Simulation summary

formula  space group  case  method  result
monoclinic Cd1 Mg4 S6 Zn1  #10  Ag on the Cd site, 1/4 substitution  r2SCAN+rVV10  computed widest gap near the Fermi level 1.321 eV; computed gap between filled and empty levels 0.082 eV
L12 MnPd3  -  neutral Pd antisite on the Mn site, Mn-rich environment, 32 atoms per supercell  r²SCAN  formation energy 1.82 eV